Calculated properties

Task: estimate the r2SCAN result for Mn$_{2}$FeP$_{2}$ in No. 115.
Answer: density ρ 5.78 g cm⁻³, energy above the convex hull of competing phases 90 meV atom⁻¹, cohesive energy E$_{c}$ 4.03 eV per atom and N(E$_{F}$) 0.34 per eV per atom

Q: What does PBEsol give for Mg$_{2}$RuRh in No. 225?
A: The density ρ is 7.11 g cm⁻³ and the N(E$_{F}$) is 1.32 per eV per atom.

Q: What does r2SCAN give for ScTi$_{2}$N$_{3}$ in No. 139?
A: The density ρ is 5.03 g cm⁻³, the energy above the convex hull of competing phases is 26 meV atom⁻¹, the cohesive energy E$_{c}$ is 6.63 eV per atom and the N(E$_{F}$) is 0.35 per eV per atom.

Q: What does r2SCAN give for calcite-type AlBO$_{3}$?
A: The density ρ is 3.61 g cm⁻³, the energy above the convex hull of competing phases is 2 meV atom⁻¹ and the cohesive energy E$_{c}$ is 6.60 eV per atom.

Q: What does r2SCAN give for BaAl$_{2}$Te$_{4}$ in No. 97?
A: The density ρ is 4.61 g cm⁻³ and the cohesive energy E$_{c}$ is 3.69 eV per atom.

Task: estimate the r²SCAN+rVV10 result for RhAsO in No. 29.
Answer: density ρ 8.16 g cm⁻³, energy above the convex hull of competing phases -61 meV atom⁻¹ and cohesive energy E$_{c}$ 4.89 eV per atom

Task: estimate the r2SCAN result for Mo2CuBe3 in P63/mmc.
Answer: density ρ 7.19 g cm⁻³, energy above the convex hull of competing phases 8 meV atom⁻¹, cohesive energy E$_{c}$ 4.67 eV per atom and N(E$_{F}$) 0.25 per eV per atom

Task: estimate the r²SCAN+D4 result for Zr$_{2}$Te in No. 129.
Answer: density ρ 6.90 g cm⁻³, energy above the convex hull of competing phases 78 meV atom⁻¹ and N(E$_{F}$) 0.43 per eV per atom

Task: estimate the r²SCAN+rVV10 result for Ge$_{3}$SbTe$_{4}$I in No. 156.
Answer: density ρ 5.96 g cm⁻³ and cohesive energy E$_{c}$ 3.03 eV per atom

Q: What does r2SCAN give for ordered Ta$_{0.5}$Nb$_{0.5}$ in No. 221?
A: The density ρ is 12.60 g cm⁻³, the energy above the convex hull of competing phases is 11 meV atom⁻¹, the cohesive energy E$_{c}$ is 7.19 eV per atom and the N(E$_{F}$) is 1.33 per eV per atom.

Task: estimate the r²SCAN+rVV10 result for Y$_{2}$PbC in No. 194.
Answer: density ρ 7.26 g cm⁻³, energy above the convex hull of competing phases 4 meV atom⁻¹, cohesive energy E$_{c}$ 5.55 eV per atom and N(E$_{F}$) 0.38 per eV per atom

Task: estimate the r2SCAN result for CuTaO$_{3}$ in No. 167.
Answer: density ρ 8.83 g cm⁻³, energy above the convex hull of competing phases 82 meV atom⁻¹ and cohesive energy E$_{c}$ 6.31 eV per atom

Q: What does PBE give for Y$_{3}$Sc$_{2}$Ge$_{3}$ in No. 193?
A: The density ρ is 5.16 g cm⁻³, the energy above the convex hull of competing phases is -3 meV atom⁻¹, the cohesive energy E$_{c}$ is 4.85 eV per atom and the N(E$_{F}$) is 0.63 per eV per atom.

Q: What does PBE give for YCd$_{3}$ in No. 221?
A: The density ρ is 7.27 g cm⁻³, the energy above the convex hull of competing phases is 38 meV atom⁻¹, the cohesive energy E$_{c}$ is 1.87 eV per atom and the N(E$_{F}$) is 0.96 per eV per atom.

Task: estimate the r2SCAN result for BaAuSb in P63/mmc.
Answer: density ρ 8.06 g cm⁻³, energy above the convex hull of competing phases -127 meV atom⁻¹, cohesive energy E$_{c}$ 3.75 eV per atom and N(E$_{F}$) 0.03 per eV per atom

Q: What does r2SCAN give for BiTiS2 in R-3m?
A: The density ρ is 6.04 g cm⁻³, the energy above the convex hull of competing phases is 35 meV atom⁻¹ and the N(E$_{F}$) is 0.56 per eV per atom.